{"formula": "W", "sg": "Im-3m, cubic", "case": "ordered alloy with bismuth at a site fraction x = 1/16 on the tungsten sublattice, uncharged W15Bi ordered cell, symmetry Pm-3m, pulled along [100] under uniaxial stress", "xc": "r2SCAN meta-GGA", "separation of the neighboring tungsten atoms pulled apart most under tensile loading to 0% strain [angstrom]": 3.265, "separation of the neighboring tungsten atoms pulled apart most under tensile loading to 1% strain [angstrom]": 3.302, "separation of the neighboring tungsten atoms pulled apart most under tensile loading to 2.5% strain [angstrom]": 3.358, "separation of the neighboring tungsten atoms pulled apart most under tensile loading to 5% strain [angstrom]": 3.454, "separation of the neighboring tungsten atoms pulled apart most under tensile loading to 7.5% strain [angstrom]": 3.553, "separation of the neighboring tungsten atoms pulled apart most under tensile loading to 10% strain [angstrom]": 3.653}
{"formula": "bare Ge(100), with buckled dimers (p(2×2))", "case": "reaction Ti(NMe2)4 → Ti(NMe2)3* + NMe2* (dissociative adsorption), 1.28 nm² cell", "xc": "r2SCAN+rVV10", "remark": "the saddle covers only a later part of the step", "d(Ti–Ge) at the TS (bond formed) [angstrom]": 2.75, "d(N–Ge) at the TS (bond formed) [angstrom]": 1.94, "TS bond length of the Ti–N bond that is cleaved [angstrom]": 2.89, "lower bound on the imaginary mode frequency at the first-order saddle point [1/cm]": 39}
{"formula": "amorphous In-Zn-O with In:Zn = 1:2", "case": "O atom (bonded to 3 In and 1 Zn at 2.07 to 2.31 Å), defect-free, melt-quenched sample 5", "xc": "LAK on r2SCAN geometries", "remark": "such values missed their lab check; a learned potential made the glass", "¹⁷O quadrupole coupling C_Q (eQV_zz/h) [MHz]": -2.33}
{"formula": "amorphous In-Zn-O with In:Zn = 2:1", "case": "O atom (neighbours In at 2.09 Å (which has 5 O), In at 2.10 Å (5 O), Zn at 2.11 Å (5 O), In at 2.20 Å (5 O)), defect-free, melt-quenched sample 3, broadened by 1 eV, energy scale aligned to the experimental peak of ZnO", "xc": "LAK with a full core hole on r2SCAN geometries", "remark": "such values missed their lab check; a learned potential made the glass", "X-ray absorption onset E_onset at the O K edge (0.25 Mb criterion) [eV]": 531.57, "centre of gravity of the oxygen K-edge X-ray absorption spectrum over 528–548 eV [eV]": 538.19, "oxygen K-edge absorption peak energy (1st of 3 peaks) [eV]": 533.9, "O K-edge NEXAFS peak energy (2nd peak out of 3) [eV]": 536.3, "O K-edge XANES peak position (peak 3 of 3) [eV]": 541.8}
{"formula": "amorphous InGaZnO4", "case": "reaction Zn-O + CH3OH → Zn-OCH3 + H-O of one molecule with one Zn-O bond, at one 1.97 Å bond picked for a low transition state, with the attacked Zn bonded to 4 O, and the leaving O to 2 Zn and 2 In at angles of 84°, 113° and 166° to the bond", "xc": "r2SCAN+rVV10", "remark": "a learned potential made the glass; other bonds change too", "zero-point shift in the energy of the molecular precursor state at the bond (free gas and empty glass as reference) [eV]": 0.08, "ΔZPE of reaction (vs. free molecule + bare glass) [eV]": 0.10}
{"formula": "hydroxylated β-Ga2O3(010) surface (initially 5.8 terminal OH nm⁻² and 5.8 bridging OH nm⁻²) at an adsorbed HF coverage of 2.9 nm⁻²", "case": "1.37 nm² supercell", "xc": "r2SCAN+rVV10", "remark": "the starting surface has a lower form", "⟨q_Bader⟩ before modification, surface O sites taking up 1 added H [e]": -1.26, "Q_Bader (mean, after modification) of surface O bonded to 1 added H [e]": -1.21}
{"formula": "IrSi", "sg": "Pnma", "case": "Cd migration by the vacancy mechanism, on Si's site, paired with a vacancy of Si, axes b < a < c", "xc": "r2SCAN meta-GGA", "remark": "not checked against measurements; an upper bound; activation energies built on it missed their lab check", "Em along [010] [eV]": 1.44, "upper-bound migration barrier for diffusion in the (001) plane [eV]": 2.16, "Em (3D), upper bound [eV]": 2.43, "highest saddle-point energy for solute jumps, relative to the most stable solute–vacancy pair [eV]": 0.44}
{"formula": "CH3C(CH2)(CH3)N adsorbed on the Si-terminated TaSi2(10-12) surface precovered with 15.7 Si atoms/nm²", "case": "supercell area of 1.53 nm²", "xc": "optB88-vdW//rev-vdW-DF2", "remark": "the same calculation in rev-vdW-DF2 missed its lab check on clean surfaces; the layer rearranges into a lower form than its reference; the layer has a lower arrangement that the search missed; the layer is metastable", "E_form (ref. CH4(g), NH3(g), H2(g)) [eV]": 1.38}
{"formula": "CH3/Al-terminated RuAl(100) with an F precoverage of 13.0 nm⁻²", "case": "supercell area of 1.07 nm²", "xc": "rev-vdW-DF2", "remark": "the surface itself rearranges; the layer rearranges into a higher form than its reference, and a lower one may exist", "total net Bader charge summed over the adsorbate atoms [e]": -0.62, "change in work function due to adsorption [eV]": -0.49, "highest harmonic vibrational frequency of the adsorbate [1/cm]": 3043}
{"formula": "alpha-GaN", "case": "vacancy-silicon pair (V(Ga)–Si(Ga)), charge -2, C1 symmetry, local vibrational mode: the 2nd highest of 6 found about its light atoms, mostly of atoms other than the defect's Si", "xc": "r2SCAN meta-GGA", "remark": "the defect has a further local mode, which wasn't calculated; may lie within the host's longitudinal optical band", "vibrational frequency in the harmonic approximation [1/cm]": 764, "wavenumber ν̃ in the harmonic approximation (Si-30 replacing Si-28 on the defect's Si site) [1/cm]": 762, "mode wavenumber in the harmonic approximation (one N 1.79 Å from the defect's Si labelled as ¹⁵N rather than ¹⁴N) [1/cm]": 757}
{"formula": "clean GaAs(110) surface", "case": "reaction NH3(g) → NH2* + H* (dissociative adsorption; NH2 goes to the Ga atom and H to the As atom) at two bonded surface atoms (bare Ga and bare As), 1.35 nm² supercell", "xc": "transition-state theory on HSE06-D3(BJ)//r2SCAN+rVV10", "remark": "r2SCAN+rVV10 missed its lab check on barriers", "log10(rate/s⁻¹) per free site from the gas at 1 Torr, 400 °C": -3.6, "log10(rate/s⁻¹) per free site from the gas at 1 Torr, 550 °C": -2.5, "log10(rate/s⁻¹) per free site from the gas at 1 Torr, 700 °C": -1.6, "log k (base 10, s⁻¹) referenced to the adsorbed state, T = 400 °C": -2.3, "log k (base 10, s⁻¹) referenced to the adsorbed state, T = 550 °C": 0.5, "log k (base 10, s⁻¹) referenced to the adsorbed state, T = 700 °C": 2.5}
{"formula": "NbSi2", "sg": "P6222", "case": "O trapped at a vacancy of Nb, O next to 3 Si, including the vacancy's formation, O taken from O2 gas, removed Nb referred to the pure element", "xc": "r2SCAN meta-GGA", "remark": "not checked against measurements", "heat of solution without zero-point correction [eV]": 1.99, "E_sol (with ZPE) [eV]": 2.02}